We ran DFT (PBEsol) on TaNi₇ (P6̄m2) and found that its bulk modulus B is 236 GPa.
We ran PBEsol+DMFT on BaFeS₂O₈ (P3̄m1) (-0.75% uniaxial strain along [0001]) and found that its max. long-lived d moment (PM state) is 3.870 μ_B and its maximum equal-time d-shell moment is 3.887 μ_B.
We ran CHGNet 0.3.0+D3(BJ) (machine-learned potential) on Zn₂Si₂PSb₂As (C2) (+4.5% biaxial strain in the (001) plane, other dimensions held) and found that its ΔE vs. the undeformed cell is 35.70 meV/atom and its average in-plane normal stress (+ tensile, − compressive) is 4.879 GPa.
We ran r2SCAN meta-GGA on Ga₆P₂AsSb₃ (P3m1) (-1% biaxial strain in the (0001) plane) and found that its calculated band gap is 0.0 eV.
We ran r²SCAN+rVV10 on Mg2MnIBr5 (Cm) (spins ferromagnetic) and found that its unit-cell edge length a is 6.718 Å, its lattice constant b is 11.67 Å, its cell length c is 6.436 Å, its ρ_calc is 4.147 g/cm³, its average nearest-neighbor distance ⟨dNN⟩ is 2.684 Å and its ∠(a, c) of the conventional cell is 90.11 °.
We ran HSE06 hybrid DFT on Cd₃Hg₂ZnTe₆ (P3m1) (+1.6% biaxial strain in the (0001) plane) and found that its calculated band gap is 0.7 eV.
We ran DFT (PBEsol) on CaGaSn₄ (Immm) and found that its formation energy from the elements is -0.3 eV per atom.
When LiIrSe2 (P-3m1) (at 4 GPa) is calculated with PET-OMat-S (machine-learned potential), the volume per atom is 17 A^3/atom.